First-principles data

We ran DFT-PBEsol on Ta2S5 in Pmmn and found that its bulk modulus is 27 GPa.

We ran DFT-PBEsol on wurtzite InSb in P6$_{3}$mc and found that its formation energy is -0.06 eV per atom. Experiment gives InSb (cubic, F-43m) a formation enthalpy of -30.5 kJ/mol (298 K).

When ordered Ge$_{0.75}$Si$_{0.25}$ (11$\bar{2}$0) in P3m1 (6.0 Å film with H-terminated surfaces) is calculated with DFT-PBE, the electron affinity is 3.14 eV.

When the (001) surface of MnNi2Ge2 in Cmcm (9.6 Å film) is calculated with DFT-PBE (remark: doubtful), the work function is 4.47 eV.

We ran PET-OMat-S (machine-learned potential) on BS$_{3}$Tl (010) in P2$_{1}$/c (11.8 Å slab) and found that its surface energy is 0.02 J/m².

We ran DFT-r2SCAN on Si$_{3}$TiV$_{4}$ (101) in I4/mcm (10.6 Å slab) and found that its work function is 4.22 eV.

When a neutral Si vacancy defect (site 2 of 4) in C$_{2}$SiTi in P1 (cell size N$_{atoms}$ = 48) is calculated with DFT-r2SCAN (remark: doubtful: the moment doesn't fit the electron count, so bands are partly filled on this k-mesh), the net spin moment of the cell is 1.663 μB and the largest spin moment on one atom is 0.434 μB.

We ran DFT-PBE on rock salt PbSe (001) (6.2 Å slab) and found that its electron affinity is 3.21 eV. Experiment gives PbSe (Fm-3m) an electron affinity of 4.2 eV.

We ran DFT-PBE on Co (111) in Fm$\bar{3}$m (12.2 Å slab) and found that its magnetic moment is 1.65 μB per atom.

When MoTaW (11$\bar{2}$0) in P3m1 (11.3 Å slab) is calculated with DFT-PBE, the density of states within about 0.2 eV of the Fermi level is 0.669 states/eV per atom.

When GeNNaO (100) in Pca2$_{1}$ (8.4 Å slab) is calculated with DFT-PBE, the theoretical band gap is 2.24 eV.

We ran r²SCAN+D3(BJ) on the (110) surface of GaAlP2 in I-42d (7.7 Å film) and found that its electron affinity is 4.20 eV.

We ran DFT-PBEsol on a neutral Sr vacancy in Sr2TiTaO6 in P4/mmm (30-atom cell, from the pure elements) and found that its formation energy is 3.01 eV.

We ran PET-OMat-S (machine-learned potential) on a neutral interstitial Li atom in N$_{3}$Sc$_{2}$Y in C2/m (relative to the pure elements, supercell of 24 atoms) and found that its formation energy is 2.45 eV.

When As$_{6}$Ga$_{5}$In (010) in Cm (12.2 Å slab) is calculated with DFT (LDA), the theoretical band gap is 0.80 eV.

We ran DFT-r2SCAN on ordered Ga$_{0.5}$Al$_{0.5}$P$_{0.5}$As$_{0.5}$ in R3m and found that its lattice constant a is 3.935 Å and its lattice constant c is 19.29 Å.

We ran DFT-PBE on the (11-20) surface of TaPbS2 in P63/mmc (8.4 Å film) (remark: doubtful) and found that its density of states within about 0.2 eV of the Fermi level is 0.589 states/eV per atom.

When a neutral Mo vacancy in MoTaS4 in P-6m2 (24-atom cell) is calculated with DFT (LDA), the density of states within about 0.4 eV of the Fermi level is 0.694 states/eV per atom.

When a free-standing 2D crystal of ordered Sb$_{2}$Se$_{1.5}$Te$_{1.5}$ in Cm (3 ML) is calculated with HSE06@PBE (remark: doubtful), the ionization energy is 4.60 eV.

When Sn substituting for Ga (site 1 of 5) in Ga5AlP6 in P3m1 (20% Sn) is calculated with PW91 (remark: doubtful), the net spin moment of the cell is 0.312 μB and the largest spin moment on one atom is 0.047 μB.

We ran DFT-PBE on B$_{8}$CrFe in P2/m and found that its volume is 7.3 Å³ per atom.

We ran DFT-PBEsol on B20 CrSi (001) (9.1 Å slab) (remark: doubtful) and found that its surface energy is 2.50 J/m².

We ran DFT-PBE on w-BN (10$\bar{1}$0) (13.2 Å slab) and found that its ionization energy is 6.44 eV.

When ordered AlP$_{0.8}$As$_{0.2}$ in R3m is calculated with DFT-PBE, the theoretical widest gap near the Fermi level is 1.306 eV and the theoretical gap between filled and empty levels is 1.306 eV.

We ran DFT-PBE on Ge$_{2}$SbSc$_{3}$Se$_{4}$Te$_{4}$ in C222 and found that its density is 5.250 g/cm³, its mean distance to the nearest neighbour is 2.819 Å, its lattice constant a is 8.123 Å, its lattice constant b is 11.77 Å, its lattice constant c is 8.127 Å and its mean distance from Sc to its 6 nearest neighbours is 2.831 Å.

We ran DFT-r2SCAN on ordered AgAl$_{0.5}$In$_{0.5}$W$_{2}$O$_{8}$ in P2 and found that its mean distance from In to its 6 nearest neighbours is 2.147 Å and its mean distance from Al to its 6 nearest neighbours is 1.963 Å.

We ran PBE+D3(BJ) on a free-standing 2D crystal of BrPV in P6$_{3}$mc (1 ML) and found that its cleavage energy is 0.68 J/m².

We ran DFT-PBE on the (001) surface of Mn2CoO3 in Immm (17.8 Å film) and found that its theoretical band gap is 0.00 eV.

We ran DFT-PBEsol on ordered NaCl$_{0.6}$Br$_{0.4}$ (001) in C2/m (12.8 Å slab) and found that its mean distance to the nearest neighbour is 2.764 Å, its distance between the film's outermost nuclei is 11.81 Å and its shortest distance between two atoms is 2.661 Å.

When the (11-20) surface of HfLiGa in P-6m2 (8.8 Å film) is calculated with DFT-PBEsol, the density of states within about 0.2 eV of the Fermi level is 1.082 states/eV per atom.

When a neutral Lu-on-La antisite (site 1 of 2) in La$_{2}$LuO$_{6}$Y in P3m1 (cell size N$_{atoms}$ = 30) is calculated with HSE06@PBE, the theoretical widest gap near the Fermi level is 5.835 eV and the theoretical gap between filled and empty levels is 5.835 eV.

When a neutral Sn vacancy (site 1 of 2) in Sn2Ge3Si3 in Pm (32-atom cell) is calculated with DFT-PBEsol, the theoretical gap between filled and empty levels is 0.000 eV.